First-principles data

Calculations on monoclinic PbCa2I6 [C2/m] with r²SCAN+rVV10 yield a ΔEf of -1.7 eV per atom.